Crystal  System  Functional  d_W-H (mean, added atom–substrate bonds) [Å]
bcc W(110) surface with one H adatom per surface cell  slab supercell with a 114 Å² surface area per side  r2SCAN meta-GGA  2.00